* CdPb₂Sn₃Te₅S (P1, No. 1): PBEsol volume 29.9 Å³ per atom
* Au₂SbF₈ (C2/m, No. 12): rev-vdW-DF2 volume 15.5 Å³ per atom
* Ti₂TaWCo₈Ni₄ (Fmm2, No. 42): PET-OMat-S (machine-learned potential) volume 11.7 Å³ per atom
* ScSbSeTe₂ (C2/m, No. 12): rVV10 volume 30.9 Å³ per atom
* W₅S₇Se₃ (Cm, No. 8): PET-OMat-S+D3(BJ) (machine-learned potential) volume 18.3 Å³ per atom
* NbRuP (Pnma, No. 62): PBEsol volume 13.9 Å³ per atom
* SnSi₄Ge₄C (P1, No. 1): r2SCAN volume 19.9 Å³ per atom
* CdH2F4 (Fddd): r2SCAN volume 10.3 Å³ per atom
* YLu2Au5 (Amm2): PET-OMAD-S (machine-learned potential) volume 20.9 Å³ per atom
* W₂MoSiC₄ (P3m1, No. 156): r2SCAN volume 12.1 Å³ per atom
* Ba3FeSb2O6 (P-3m1): PBEsol (remark: not the ground state) volume 16.5 Å³ per atom
* Hf₈FeCoZn₂ (I4/mmm, No. 139): PBEsol volume 18.0 Å³ per atom
* SrZn₂F₆ (P3̄1m, No. 162): r2SCAN volume 14.1 Å³ per atom
* PtPd2Al (I4/mcm): PBEsol volume 14.3 Å³ per atom
* GaAl₂N₃ (C2/m, No. 12): r2SCAN+D3(BJ) volume 8.5 Å³ per atom
* Ni3In (P63/mmc): r2SCAN volume 12.7 Å³ per atom